DFT results

Calculations on Pd3ZnO6 (Cmmm) with PBEsol+DMFT yield a largest lasting moment of a d shell in the paramagnet of 0.000 μB and a largest instantaneous moment of a d shell of 0.879 μB. Calculations on Sc5SiTe4 (I4/m) (+4.5% biaxial strain in the (001) plane) with HSE06 yield a density of states within about 0.2 eV of the Fermi level of 0.529 states/eV per atom, an energy relative to the unstrained cell of 35.19 meV/atom and a mean in-plane stress, positive in tension of 4.369 GPa.